r²SCAN gives the ScSeS (100) surface (P2₁, no. 4) (slab thickness = 7.4 Å) a mean NN distance of 2.427 Å, a geometric slab thickness excluding atomic radii of 6.300 Å and a smallest interatomic separation of 2.368 Å.

r²SCAN predicts that the Hf₂Ti₃CN₄ (110) surface (I4mm, no. 107) (slab thickness = 4.4 Å) has a mean NN distance of 2.087 Å, a geometric slab thickness excluding atomic radii of 2.354 Å and a smallest interatomic separation of 2.020 Å.

HSE predicts that the YScN₂ (001) surface (I4₁/amd, no. 141) (slab thickness = 13.9 Å) has a mean NN distance of 2.245 Å, a geometric slab thickness excluding atomic radii of 11.77 Å and a smallest interatomic separation of 2.090 Å.

HSE gives the (100) surface of GaAl4N5 (I-4) (13.9 Å film) a mean NN distance of 1.866 Å, a geometric slab thickness excluding atomic radii of 13.36 Å and a smallest interatomic separation of 1.809 Å.

HSE predicts that the Cu₂InAlTe₄ (100) surface (I4̄, no. 82) (slab thickness = 12.2 Å) has a mean NN distance of 2.616 Å, a geometric slab thickness excluding atomic radii of 12.12 Å and a smallest interatomic separation of 2.523 Å.

r²SCAN predicts that the Ta₄C₂SbAs (112̄0) surface (P6̄m2, no. 187) (slab thickness = 8.3 Å) has a mean NN distance of 2.287 Å, a geometric slab thickness excluding atomic radii of 7.735 Å and a smallest interatomic separation of 2.092 Å.

r²SCAN predicts that the RuCoNi (110) surface (I4mm, no. 107) (slab thickness = 10.8 Å) has a mean NN distance of 2.457 Å, a geometric slab thickness excluding atomic radii of 9.118 Å and a smallest interatomic separation of 2.383 Å.

GGA-PBEsol gives a thin film exposing the (001) face of HfIn₂ (thickness ~13 Å, Zn replacing the outermost In atoms) a mean NN distance of 2.980 Å, a height difference Δz between the highest and lowest atoms of 11.11 Å and a first-neighbor distance from a substitutional site to the film's host atoms of 3.062 Å.

HSE gives the (11-20) surface of Mg2Zn3S2Te3 (R3m) (8.4 Å film) a mean NN distance of 2.455 Å, a geometric slab thickness excluding atomic radii of 7.346 Å and a smallest interatomic separation of 2.263 Å.

r²SCAN predicts that the Ti₂NbPd₈ (100) surface (C2/m, no. 12) (slab thickness = 13.2 Å) has a mean NN distance of 2.608 Å, a geometric slab thickness excluding atomic radii of 11.80 Å and a smallest interatomic separation of 2.458 Å.

GGA-PBEsol predicts that a thin film exposing the (111) face of Cu₃Sn (thickness ~9 Å, Al replacing the outermost Sn atoms) has a mean NN distance of 2.589 Å, a height difference Δz between the highest and lowest atoms of 6.530 Å and a first-neighbor distance from a substitutional site to the film's host atoms of 2.660 Å.

GGA-PBEsol gives the Mn₅Fe (100) surface (Cmmm, no. 65) (slab thickness = 10.5 Å) (remark: doubtful) a mean NN distance of 2.391 Å, a geometric slab thickness excluding atomic radii of 8.929 Å and a smallest interatomic separation of 2.313 Å.

r²SCAN predicts that the Sc₂Zn₂Sn (100) surface (P4/mbm, no. 127) (slab thickness = 6.8 Å) has a mean NN distance of 2.672 Å, a geometric slab thickness excluding atomic radii of 5.428 Å and a smallest interatomic separation of 2.478 Å.

r²SCAN gives the Nb₈Ir (110) surface (I4/mmm, no. 139) (slab thickness = 6.8 Å) a mean NN distance of 2.765 Å, a geometric slab thickness excluding atomic radii of 4.468 Å and a smallest interatomic separation of 2.758 Å.

GGA-PBEsol gives a thin film exposing the (110) face of La₈PtAu₂ (approximately 10 Å thick, indexed in the ordered unit cell, with Lu on the outermost La sites) a mean NN distance of 2.930 Å, a height difference Δz between the highest and lowest atoms of 8.973 Å and a first-neighbor distance from a substitutional site to the film's host atoms of 2.669 Å.

r²SCAN predicts that the Mo₄BSi (101) surface (P4/mcc, no. 124) (slab thickness = 3.7 Å) has a mean NN distance of 2.293 Å, a geometric slab thickness excluding atomic radii of 2.643 Å and a smallest interatomic separation of 1.906 Å.

r²SCAN predicts that the Ta₄Pt₅Zn (101) surface (P4/mmm, no. 123) (slab thickness = 5.6 Å) has a mean NN distance of 2.660 Å, a geometric slab thickness excluding atomic radii of 4.843 Å and a smallest interatomic separation of 2.627 Å.

HSE predicts that the (100) surface of Zn3SSe2 (I-4m2) (5.9 Å film) has a mean NN distance of 2.360 Å, a geometric slab thickness excluding atomic radii of 4.316 Å and a smallest interatomic separation of 2.289 Å.

r²SCAN gives the Li₃OsO₄ (010) surface (C2/m, no. 12) (slab thickness = 4.3 Å) (remark: not the ground state) a mean NN distance of 1.843 Å, a geometric slab thickness excluding atomic radii of 4.596 Å and a smallest interatomic separation of 1.739 Å.

GGA-PBEsol gives a thin film exposing the (110) face of KNa₂P (approximately 8 Å thick, indexed in the ordered unit cell, with In on the outermost Na sites) a mean NN distance of 3.124 Å, a height difference Δz between the highest and lowest atoms of 8.124 Å and a first-neighbor distance from a substitutional site to the film's host atoms of 3.093 Å.

HSE predicts that the orthorhombic strontium stannate (001) surface (Pnma, no. 62) (slab thickness = 8.6 Å) has a mean NN distance of 2.101 Å, a geometric slab thickness excluding atomic radii of 7.712 Å and a smallest interatomic separation of 1.935 Å.

r²SCAN predicts that the (11-20) surface of Sc2InSe (P63/mmc) (3.6 Å film) has a mean NN distance of 2.698 Å, a geometric slab thickness excluding atomic radii of 2.499 Å and a smallest interatomic separation of 2.646 Å.

r²SCAN gives the VNiGa (112̄0) surface (P6̄m2, no. 187) (slab thickness = 4.1 Å) a mean NN distance of 2.482 Å, a geometric slab thickness excluding atomic radii of 2.728 Å and a smallest interatomic separation of 2.468 Å.

r²SCAN gives the MgSc₂Zn (110) surface (P4mm, no. 99) (slab thickness = 8.9 Å) a mean NN distance of 2.872 Å, a geometric slab thickness excluding atomic radii of 6.651 Å and a smallest interatomic separation of 2.781 Å.

r²SCAN gives the MgY₆Ru₅ (001) surface (Immm, no. 71) (slab thickness = 14.4 Å) a mean NN distance of 2.890 Å, a geometric slab thickness excluding atomic radii of 12.41 Å and a smallest interatomic separation of 2.784 Å.

r²SCAN predicts that the Nb₃W₂Mo₄ (101̄0) surface (P3̄m1, no. 164) (slab thickness = 3.9 Å) has a mean NN distance of 2.497 Å, a geometric slab thickness excluding atomic radii of 2.441 Å and a smallest interatomic separation of 2.302 Å.

HSE predicts that the MgMnBi₂S₄Cl₂ (010) surface (C2/m, no. 12) (slab thickness = 3.8 Å) (remark: not the ground state) has a mean NN distance of 2.447 Å, a geometric slab thickness excluding atomic radii of 2.935 Å and a smallest interatomic separation of 2.315 Å.

r²SCAN predicts that the MgZn₂N₂ (112̄0) surface (P3̄m1, no. 164) (slab thickness = 6.6 Å) has a mean NN distance of 1.890 Å, a geometric slab thickness excluding atomic radii of 5.466 Å and a smallest interatomic separation of 1.804 Å.

r²SCAN gives the In₃Al₂P₄As (100) surface (C2, no. 5) (slab thickness = 18.2 Å) a mean NN distance of 2.420 Å, a geometric slab thickness excluding atomic radii of 17.33 Å and a smallest interatomic separation of 2.227 Å.

r²SCAN predicts that the RhCu (100) surface (I4₁/amd, no. 141) (slab thickness = 11.1 Å) has a mean NN distance of 2.554 Å, a geometric slab thickness excluding atomic radii of 9.264 Å and a smallest interatomic separation of 2.539 Å.

GGA-PBEsol gives the (110) surface of TiMnCoGe (F-43m) (4.1 Å film) a mean NN distance of 2.389 Å, a geometric slab thickness excluding atomic radii of 2.271 Å and a smallest interatomic separation of 2.373 Å.

GGA-PBEsol gives the (010) surface of TiVO4 (Imm2) (3.8 Å film) a mean NN distance of 1.797 Å, a geometric slab thickness excluding atomic radii of 2.221 Å and a smallest interatomic separation of 1.700 Å.